compound & symmetry & case & functional & remark & result \\
\hline
HgB2GeO6 & R-3 & - & r2SCAN & - & hole effective mass mh* harmonically averaged over directions 1.705 mₑ \\
rhombohedral Ge7S2SeTe4 & R3m & +1.6% (0001) biaxial strain, out-of-plane dimension fixed & PBEsol & doubtful & hole effective mass mh* harmonically averaged over directions 0.434 mₑ \\
monoclinic BrCrTe & C2/m & - & HSE06 & doubtful & hole effective mass mh* harmonically averaged over directions 0.549 mₑ \\
monoclinic MoSeTe & Cm & -1.5% (100) biaxial strain, out-of-plane dimension fixed & LDA & - & hole effective mass mh* harmonically averaged over directions 1.315 mₑ; strain energy per atom 6.468 meV/atom; average in-plane stress (tensile positive) -3.199 GPa \\
CaPbTl2Se2Br2 & R3m & +3.6% shear strain between [0001] and [11-20] & r²SCAN+rVV10 & - & hole effective mass mh* harmonically averaged over directions 0.396 mₑ; strain energy per atom 1.762 meV/atom; shear component of the stress tensor 0.487 GPa \\
C4H9N5 & C2/c & -0.5% biaxial strain in the (001) plane & r²SCAN+D3(BJ) & doubtful & hole effective mass mh* harmonically averaged over directions 4.014 mₑ \\
orthorhombic GeO4Zr & Pmmm & - & r2SCAN & - & hole effective mass mh* harmonically averaged over directions 2.073 mₑ \\
C28H10F8Se4 & P21/c & - & r²SCAN+D3(BJ) & doubtful & hole effective mass mh* harmonically averaged over directions 1.991 mₑ \\
monoclinic As2CsO8Ta & C2/m & +1% (010) biaxial strain, out-of-plane dimension fixed & PBEsol & doubtful & hole effective mass mh* harmonically averaged over directions 3.873 mₑ \\
trigonal ScAgSe2 (scandium silver selenide) & P-3m1 & - & AM05 & - & hole effective mass mh* harmonically averaged over directions 0.251 mₑ \\
CaZrO3 & P4/mbm & - & r2SCAN & doubtful & hole effective mass mh* harmonically averaged over directions 0.785 mₑ \\
tetragonal Ca4Bi2O (calcium bismuth oxide) & I4/mmm & +4.5% (100) biaxial strain, out-of-plane dimension fixed & r2SCAN & - & hole effective mass mh* harmonically averaged over directions 0.212 mₑ; strain energy per atom 34.39 meV/atom; average in-plane stress (tensile positive) 4.285 GPa \\
tetragonal V2CoIrSi2 (vanadium cobalt iridium silicide) & P-4m2 & lattice fixed to that of Nb2CoIrSi2 & HLE17 & - & hole effective mass mh* harmonically averaged over directions 0.562 mₑ \\
orthorhombic O5V2 & Pmmn & strained +4.5% in shear between [001] and [010] & r2SCAN & - & hole effective mass mh* harmonically averaged over directions 2.536 mₑ; strain energy per atom 3.188 meV/atom; shear component of the stress tensor 1.806 GPa \\
beta-BaHfO8P2 & - & - & HSE06 & doubtful & hole effective mass mh* harmonically averaged over directions 2.628 mₑ \\
triclinic C2H18CdN2O12S2 & P-1 & at 1 GPa & r²SCAN+D3(BJ) & doubtful & hole effective mass mh* harmonically averaged over directions 3.837 mₑ \\
tetragonal Li2BeSnSe4 (lithium beryllium tin selenide) & I-4 & at 0.5 GPa & r2SCAN & - & hole effective mass mh* harmonically averaged over directions 0.540 mₑ \\
thiourea (CH4N2S) phase VI & - & at 1.5 GPa & r²SCAN+D3(BJ) & - & hole effective mass mh* harmonically averaged over directions 1.770 mₑ \\
montroydite (HgO) & Pnma & -0.8% biaxial strain in the (010) plane & LMBJ & doubtful & hole effective mass mh* harmonically averaged over directions 1.526 mₑ \\
orthorhombic MgSc2SnN4 (magnesium scandium tin nitride) & Pmm2 & - & TM & - & hole effective mass mh* harmonically averaged over directions 0.283 mₑ \\
triclinic S2SeTe3Zn6 & P1 & at 1 GPa & BEEF-vdW & - & hole effective mass mh* harmonically averaged over directions 0.278 mₑ \\
tetragonal KLaSn2O6 (potassium lanthanum tin oxide) & I-42m & +2% (001) biaxial strain, out-of-plane dimension fixed & PBEsol & doubtful & hole effective mass mh* harmonically averaged over directions 1.348 mₑ \\
tetragonal Ba5Bi2OSe & P4/mmm & lattice fixed to that of Ba5Bi2OTe & r2SCAN & - & hole effective mass mh* harmonically averaged over directions 0.245 mₑ; polycrystalline shear modulus in the Voigt-Reuss-Hill approximation 19.70 GPa; Young's modulus (Voigt–Reuss–Hill average) 48.46 GPa; second-order elastic constant C11 60.67 GPa; second-order elastic constant C12 15.67 GPa \\
γ-Ge3N4 & Fd-3m & under biaxial strain of -1.6% in the (110) plane & mBJ & - & hole effective mass mh* harmonically averaged over directions 0.956 mₑ; median optical excitation energy 9.716 eV \\